Simulation summary

Zr₂GeSiS₂ (P4̄m2), (001)-plane biaxial strain: +1.6%, cell clamped out of plane
functional: PBEsol
lowest q = 0 optical phonon frequency ν_opt (minus sign if imaginary): 121.2 cm^-1

cubic perovskite yttrium orthoaluminate (Pm3̄m), under 2.5 GPa pressure
functional: PBEsol
remark: doubtful
lowest q = 0 optical phonon frequency ν_opt (minus sign if imaginary): -87.13 cm^-1

Hf2ZrSSe5 (P3m1)
functional: PET-OMat-S+D3(BJ) (machine-learned potential)
lowest q = 0 optical phonon frequency ν_opt (minus sign if imaginary): 22.47 cm^-1

PdAuSn8 (C222)
functional: PET-OMAD-S (machine-learned potential)
lowest q = 0 optical phonon frequency ν_opt (minus sign if imaginary): 36.79 cm^-1

NbTaLiNaO₆ (R3)
functional: LDA
lowest q = 0 optical phonon frequency ν_opt (minus sign if imaginary): 134.1 cm^-1

PbCl2, sheet
functional: PBEsol
lowest q = 0 optical phonon frequency ν_opt (minus sign if imaginary): 83.12 cm^-1

lanthanum disilicate (La₂Si₂O₇) (Fd3̄m)
functional: PBE
lowest q = 0 optical phonon frequency ν_opt (minus sign if imaginary): 42.81 cm^-1

Al4HfGeSi2O14 (Cm)
functional: MACE-MPA-0 (machine-learned potential)
lowest q = 0 optical phonon frequency ν_opt (minus sign if imaginary): -84.46 cm^-1